First-principles data

We ran r2SCAN on HSE06 geometries on the Cu–Ge complex (Cu_i–Ge_Si) in α-quartz silica (charge +2, spin 1/2, about C1 symmetry, nucleus: O with 1 Si at 1.68 Å, 1 Ge at 1.81 Å and 1 Cu at 1.88 Å, 1.88 Å from the atom with the most spin) (remark: in a test radical the isotropic part was over 25% off the all-electron value) and found that its isotropic ¹⁷O hyperfine coupling a is -33.3 MHz and its axial ¹⁷O hyperfine coupling b (A∥ = a + 2b) is -13.8 MHz.
When the reaction NH3(g) + CH3* → NH2* + CH4(g) (exchange with a surface group; the molecule's H atom bonds to the surface group's C atom, and the rest of the molecule stays on the surface) at a surface Ga atom on otherwise clean GaN(10-10), with one In atom in the nearest like top site that isn't bonded to the site (a neighbouring N bears H, 1.32 nm² cell) is calculated with rev-vdW-DF2//r2SCAN+rVV10 (remark: not checked against measurements; a higher saddle may lie on the way; the barrier may be largely the molecule's release from another site; the saddle may be that of another motion), the activation barrier (from the adsorbed state) is 1.44 eV, the transition-state energy (relative to the separated reactants) is -0.06 eV and the reverse barrier (from an intermediate) is 1.31 eV.
We ran ωB97X-D3(BJ) on the homogeneous gas-phase protolytic reaction between GeH(OCH3)3 and CH3OH producing Ge(OCH3)4 and H2 and found that its reaction entropy at 298 K and 1 bar is -55.7 J/(mol K) and its zero-point contribution to the reaction enthalpy is -18.3 kJ/mol.
We ran DD-r2SCAN on Bi on La's site in hexagonal La2O3 (P-3m1) (net spin 1 μB at charge +1 and 0 μB at charge 0) (remark: one charge is never the lowest (negative U); such values missed their lab check) and found that its relaxation energy (charge +1, from the geometry of charge 0) is 0.84 eV, its Huang Rhys factor (charge +1, from the geometry of charge 0) is 22, its effective phonon energy (charge +1, along the +1/0 configuration coordinate) is 32 meV, its relaxation energy (charge 0, from the geometry of charge +1) is 1.00 eV, its Huang Rhys factor (charge 0, from the geometry of charge +1) is 26 and its effective phonon energy (charge 0, along the +1/0 configuration coordinate) is 33 meV.
We ran HSE06 on an Al substitutional on Pb (AlPb) in galena (lead sulfide) and found that its distance from the Al atom to its nearest neighbour, S (charge +1) is 2.28 Å and its displacement of the Al atom from the lattice site (charge +1) is 0.66 Å.
When Pt on Zr's site in monoclinic ZrO2 (P21/c) (net spin 1 μB at charge +1 and 0 μB at charge 0) is calculated with r2SCAN (remark: the host also self-traps holes; such energies were too low in their lab check), the vertical photoionization energy (hole release from charge +1) is 1.12 eV.
When Sc migration by the vacancy mechanism in Os (P63/mmc) (on Os's site, paired with a vacancy of Os) is calculated with r2SCAN (remark: not checked against measurements), the migration barrier (within the (001) plane) is 3.14 eV, the upper bound on the migration barrier (in all three dimensions) is 3.24 eV, the top of the highest hop in which the guest moves (above the lowest guest-vacancy pair) is 1.11 eV and the solute-vacancy binding energy (positive if they attract) is 0.39 eV.
We ran RPBE on r2SCAN geometries on the recoil ejection of Br from the surface of initially clean Al(110) with 2.2 Br atoms added per nm² (0.90 nm² slab at 0 K, outermost Br launched along the outward normal, 1 bond to substrate Al) (remark: the same calculation in r2SCAN missed its lab check on differences between elements' cohesive energies) and found that its frozen-atom removal energy (to take neutral Br far away with every atom frozen) is 2.95 eV.